First-principles data

When MoSiN4 (R3m) (temperature: 300, grain: 20, mass of: Si, mass: 88.9) is calculated with Boltzmann equation in the hybrid HSE06, with Si's mass set to 88.9, the proportion of lattice thermal conductivity due to interband phonon tunnelling at room temperature (Boltzmann transport, HSE06, modified mass for one element) is 0.07 %, the four-phonon scattering fraction for heat-carrying phonons at room temperature (BTE, HSE06, one element's mass changed) is 1.3 %, the MFP above which phonons carry half of the heat at room temperature (HSE06 Boltzmann transport, mass of one element altered) is 344.2 nm, the κL along a at room temperature (HSE06 BTE, one element's mass changed) is 116.73 W/m·K, the lattice thermal conductivity along the b axis at room temperature from the Boltzmann transport equation in HSE06 with the atomic mass of one element changed is 116.73 W/m·K and the HSE06 phonon thermal conductivity in the c direction at room temperature from the Boltzmann transport equation with the mass of one atomic species changed is 133.30 W/m·K.

When PbCu2O2 (C2/c) (temperature: 300, mass of: Pb, mass: 85.5) is calculated with Boltzmann equation in the hybrid HSE06, with Pb's mass set to 85.5, the proportion of lattice thermal conductivity due to interband phonon tunnelling at room temperature (Boltzmann transport, HSE06, modified mass for one element) is 5.47 %, the four-phonon scattering fraction for heat-carrying phonons at room temperature (BTE, HSE06, one element's mass changed) is 13.4 %, the MFP above which phonons carry half of the heat at room temperature (HSE06 Boltzmann transport, mass of one element altered) is 24.6 nm, the κL along a at room temperature (HSE06 BTE, one element's mass changed) is 4.69 W/m·K, the lattice thermal conductivity along the b axis at room temperature from the Boltzmann transport equation in HSE06 with the atomic mass of one element changed is 3.89 W/m·K and the HSE06 phonon thermal conductivity in the c direction at room temperature from the Boltzmann transport equation with the mass of one atomic species changed is 3.42 W/m·K.

We ran Boltzmann equation in the hybrid HSE06, with Co's mass set to 27 on AlCo₃O₆ (No. 146) (temperature: 300, mass of: Co, mass: 27.0) and found that its proportion of lattice thermal conductivity due to interband phonon tunnelling at room temperature (Boltzmann transport, HSE06, modified mass for one element) is 0.23 %, its four-phonon scattering fraction for heat-carrying phonons at room temperature (BTE, HSE06, one element's mass changed) is 1.7 %, its MFP above which phonons carry half of the heat at room temperature (HSE06 Boltzmann transport, mass of one element altered) is 104.8 nm, its κL along a at room temperature (HSE06 BTE, one element's mass changed) is 74.07 W/m·K, its lattice thermal conductivity along the b axis at room temperature from the Boltzmann transport equation in HSE06 with the atomic mass of one element changed is 74.07 W/m·K and its HSE06 phonon thermal conductivity in the c direction at room temperature from the Boltzmann transport equation with the mass of one atomic species changed is 85.59 W/m·K.

When Sn2GeSi (I-42d) (temperature: 300, mass of: Si, mass: 72.6) is calculated with Boltzmann equation in the hybrid HSE06, with Si's mass set to 72.6, the proportion of lattice thermal conductivity due to interband phonon tunnelling at room temperature (Boltzmann transport, HSE06, modified mass for one element) is 1.10 %, the four-phonon scattering fraction for heat-carrying phonons at room temperature (BTE, HSE06, one element's mass changed) is 12.4 %, the MFP above which phonons carry half of the heat at room temperature (HSE06 Boltzmann transport, mass of one element altered) is 548.0 nm, the κL along a at room temperature (HSE06 BTE, one element's mass changed) is 41.71 W/m·K, the lattice thermal conductivity along the b axis at room temperature from the Boltzmann transport equation in HSE06 with the atomic mass of one element changed is 41.71 W/m·K and the HSE06 phonon thermal conductivity in the c direction at room temperature from the Boltzmann transport equation with the mass of one atomic species changed is 38.86 W/m·K.